DFT results

Task: estimate the DFT-PBEsol result for Sn₃Si₄C₃ (space group Cm, monoclinic).
Answer: density of states within about 0.4 eV of the Fermi level 0.217 states/eV per atom

Q: What does DFT-PBEsol give for a silver-on-gold substitution in AuHf₂N (space group P6₃/mmc, hexagonal) (sublattice concentration 1/8)?
A: The density of states within about 0.4 eV of the Fermi level is 0.475 states/eV per atom.

Task: estimate the DFT (LDA) result for PdSn4 (space group C2/m).
Answer: density of states within about 0.4 eV of the Fermi level 0.455 states/eV per atom

Q: What does DFT-r2SCAN give for a chlorine-on-sulfur substitution in Ni₃CrS₄ (space group P4̄3m, cubic) (sublattice concentration 1/16) (remark: doubtful)?
A: The density of states within about 0.4 eV of the Fermi level is 0.561 states/eV per atom, the spin polarisation near the Fermi level is -44.89 %, the net spin moment of the cell is 6.526 μB and the largest spin moment on one atom is 1.172 μB.

Q: What does HISS give for a phosphorus-on-arsenic substitution in NiPt₅As (space group Pmmm, orthorhombic) (sublattice concentration 1/4)?
A: The density of states within about 0.4 eV of the Fermi level is 0.302 states/eV per atom, the net spin moment of the cell is 0.000 μB and the largest spin moment on one atom is 1.706 μB.

Q: What does MVS give for a calcium-on-indium substitution in Ni3Sn-type InTi₃ (sublattice concentration 1/6)?
A: The density of states within about 0.4 eV of the Fermi level is 1.030 states/eV per atom.

Task: estimate the DFT-r2SCAN result for a nickel-on-platinum substitution in PtV₇ (space group Im3̄m, cubic) (sublattice concentration 1/4).
Answer: density of states within about 0.4 eV of the Fermi level 1.183 states/eV per atom

Q: What does DFT-HSE06 give for a neutral silver vacancy defect (site 1 of 2) in Ag₃Pt₁₃ (space group P6̄m2, hexagonal) (cell size N_atoms = 48)?
A: The density of states within about 0.4 eV of the Fermi level is 0.747 states/eV per atom.

Task: estimate the OFR2 result for a neutral gold vacancy defect (next to 3 Au, 3 Ga, 3 In and 1 Sn) in SnGaInAu₃ (space group P2₁/m, monoclinic) (cell size N_atoms = 24).
Answer: density of states within about 0.4 eV of the Fermi level 0.357 states/eV per atom

Q: What does DFT-r2SCAN give for a neutral arsenic vacancy defect in HfBaAs₂ (space group R3̄m, rhombohedral) (cell size N_atoms = 28)?
A: The density of states within about 0.4 eV of the Fermi level is 0.325 states/eV per atom.

Task: estimate the r2SCAN+SOC result for AgBa₅ (space group P4/mmm, tetragonal).
Answer: density of states within about 0.4 eV of the Fermi level 1.349 states/eV per atom

Task: estimate the DFT-HSE06 result for a neutral antimony vacancy defect in Sr₅Ge₂Sb (space group Fmmm, orthorhombic) (cell size N_atoms = 32).
Answer: density of states within about 0.4 eV of the Fermi level 0.267 states/eV per atom